Simulation summary

At the r2SCAN+D3(BJ)-ATM level, Ca2LaNbO6 in C2/m, no. 12 shows a hole effective mass (harmonic mean over directions) of 2.221 m_0 and a maximum phonon frequency at Γ (simulation cell) of 759.3 1/cm.
At the OFR2 level, ordered Bi2Se0.5S1.5Te in Pm, no. 6 shows a hole effective mass (harmonic mean over directions) of 0.864 m_0.
According to GGA-PBEsol, Sr3BaS4 in Pm-3m has a hole effective mass (harmonic mean over directions) of 0.530 m_0, a Voigt–Reuss–Hill shear modulus of 31.65 GPa, a Hill Young's modulus EH of 78.72 GPa, a second-order elastic constant C11 of 116.7 GPa and a second-order elastic constant C12 of 18.39 GPa.
At the r²SCAN level, Ga3AlBP5 in Imm2, no. 44 shows a hole effective mass (harmonic mean over directions) of 0.269 m_0.
At the LDA level, ordered Al0.5In0.5O in I4mm, no. 107 (remark: doubtful) shows a hole effective mass (harmonic mean over directions) of 0.772 m_0.
According to HSE, K2SnCd2Te4 in C2/m, no. 12 (remark: doubtful) has a hole effective mass (harmonic mean over directions) of 0.594 m_0.
According to r2SCAN+rVV10, Y2ScAlO6 in R-3 has a hole effective mass (harmonic mean over directions) of 0.980 m_0.
At the optB86b-vdW level, HfPt2S6 in R-3, no. 148 shows a hole effective mass (harmonic mean over directions) of 1.226 m_0.
According to LDA, Rb2KAu3Bi2 in R-3m, no. 166 has a hole effective mass (harmonic mean over directions) of 0.392 m_0.
At the rev-vdW-DF2 level, Ga2Al3N5 in R3m shows a hole effective mass (harmonic mean over directions) of 0.636 m_0.
According to HISS, ordered Ba0.5Sr0.5AuSi2P3 in Pm, no. 6 has a hole effective mass (harmonic mean over directions) of 0.386 m_0, a Voigt–Reuss–Hill shear modulus of 23.15 GPa, a Hill Young's modulus EH of 59.41 GPa, a maximum phonon frequency at Γ (simulation cell) of 539.1 1/cm, a mixing energy relative to BaAuSi2P3 and SrAuSi2P3 in the P21/m structure of 2.462 meV atom⁻¹ and an isotropic Poisson ratio (VRH) of 0.283.
According to r²SCAN, BeCu2I4 in I-42m, no. 121 has a hole effective mass (harmonic mean over directions) of 0.738 m_0.
According to r²SCAN, ordered Sr1.5Ca0.5MgSe3 in C2, no. 5 has a hole effective mass (harmonic mean over directions) of 0.463 m_0 and a maximum phonon frequency at Γ (simulation cell) of 234.6 1/cm.
According to r²SCAN, Sr3Sc2O6 in I4/mmm, no. 139 has a hole effective mass (harmonic mean over directions) of 1.304 m_0.
According to GGA-PBEsol, MgAsO3 in R-3, no. 148 has a hole effective mass (harmonic mean over directions) of 2.078 m_0, a Voigt–Reuss–Hill shear modulus of 90.11 GPa, a Hill Young's modulus EH of 228.7 GPa, a second-order elastic constant C11 of 300.7 GPa and a second-order elastic constant C12 of 114.6 GPa.
According to GGA-PBEsol, LuMoN3 in Ama2, no. 40 has a hole effective mass (harmonic mean over directions) of 0.776 m_0, a Voigt–Reuss–Hill shear modulus of 65.22 GPa, a Hill Young's modulus EH of 169.3 GPa, an isotropic Poisson ratio (VRH) of 0.298 and a longitudinal wave speed cL in a polycrystal of 5.481 km/s.